{"formula": "BaRh2Zn3", "sg": "Cmcm, no. 63", "xc": "r2SCAN", "enthalpy of formation [eV per atom]": -0.43}
{"formula": "NiTi2O2(PO4)2", "sg": "P2_1/c, no. 14", "xc": "r2SCAN+U", "V/N [A^3/atom]": 11.5}